water interstitial (H2O or 2 OH) in amorphous In-Ga-Zn oxide of atomic ratio In:Ga:Zn = 5:1:6, at a site beside a void where it rests at charge 0 as two hydroxyls, with O bonded to Zn at 2.09 Å, In at 2.27 Å, In at 2.30 Å, and O bonded to Zn at 1.96 Å, Zn at 2.05 Å, Zn at 2.23 Å; r2SCAN (remark: a learned potential made the glass; not checked against measurements, and a related check on crystals missed; one site in one model; includes a lasting rearrangement of the glass); energy difference ΔE (two hydroxyls minus intact molecule): -0.24 eV
fluorinated α-Al2O3 (0001) surface with an F coverage of 10.2 nm⁻², reaction Al* + 3 F* + 3 CH4(g) → Al vacancy + Al(CH3)3(g) + 3 HF(g) at a top Al atom (originally bonded to 3 F and 3 O), in a rebuilt form of the surface, 1.37 nm² cell; HSE06-D3(BJ)//r2SCAN+rVV10 (remark: r2SCAN+rVV10 missed its lab check on which materials etch; the starting site has a lower form; the surface has many rebuilt forms, and lower ones may exist); energy of the overall reaction per atom removed: 10.11 eV
Mo(110) with 0.9 Br/nm² on the terrace, etch step *Mo + *Br → MoBr(g) (the Mo is an adatom, and takes Br from the terrace), 1.12 nm² cell; r2SCAN+rVV10 (remark: not checked against measurements; the open-shell product is less sure); ΔE_rxn (to separated products): 5.66 eV; product desorption energy: 5.23 eV
In-Zn-O in the amorphous phase (In:Zn at. ratio 1:3), In atom (neighbours O at 2.09, 2.13, 2.19, 2.20 and 2.28 Å; H at 2.00 Å; nearest metal Zn at 2.82 Å; 2.0 Å from the defect) at interstitial H (charge -1; as H on metal; nearest metals In at 2.0 Å, In at 2.1 Å, Zn at 2.4 Å, Zn at 2.6 Å and Zn at 2.7 Å); HSE06 on r2SCAN geometries (remark: such values missed their lab check, which had only other elements; a learned potential made the glass; usually not the lowest form at this charge); C_Q(¹¹⁵In): 128 MHz; electric-field-gradient (EFG) asymmetry η: 0.64
beta-Si3N4, nitrogen–silicon divacancy, charge -3, on the N site with 3 Si at 1.73 Å, atom: Si with 4 N at 1.61 to 1.79 Å, 2.8 Å from the defect; r2SCAN (remark: the vacancy's electrons may be shared out unevenly); QTAIM atomic charge of Si in the ground state: 3.08 e; change in Si Bader charge relative to the perfect crystal: 0.00 e
the reaction RhCl* → Rh* + Cl* on Rh(211) precovered with 23.4 Si per nm², 1.07 nm² cell; RPBE//rev-vdW-DF2 (remark: the layer has a lower arrangement that the search missed; the surface itself rearranges; the layer rearranges into a lower form than its reference; only an estimate, as no saddle converged; a reactant or product has no intact minimum; the top lies below the separated reactants or products); TS energy shift, covered minus clean surface, gas-referenced: -2.02 eV
gas-phase dissociative ionization e⁻ + SnMe3(OAc) → SnMe2(OAc)⁺ + CH3 + 2 e⁻; ωB97M-V//ωB97X-D3(BJ) (remark: not checked against measurements); thermochemical threshold at 0 K: 8.83 eV
the reaction Al(CH2CHCH2)Cl* → Al(CH2CHCH2)* + Cl* on Al/Co-terminated CoAl(110); optB88-vdW//rev-vdW-DF2 (remark: this method puts whole depositions too far uphill); reaction energy relative to isolated adsorbed species, without coadsorbate interactions: 0.19 eV